Q: What does BEEF-vdW on rev-vdW-DF2 geometries give for an ordered monolayer of the sulfonic acid C12H26O3S (R-SO3H → RSO3* + ½ H2, R = dodecyl) on clean Ni(111) (3.21 molecules per nm², 1 per cell) (remark: this kind of calculation missed its lab check; such changes were mostly too negative)?
A: The coating-induced work function change is 0.23 eV.

Q: What does rev-vdW-DF2 give for an ordered monolayer of the carboxylic acid C13H23F3O2 (R-COOH → RCOO* + H*, R = 12,12,12-trifluorododecyl, H* on a surface anion) on clean (10-10) facet of GaN (3.04 molecules per nm², 1 per cell) (remark: this kind of calculation missed its lab check; such changes were mostly too negative)?
A: The coating-induced vacuum level shift without band bending is -0.79 eV.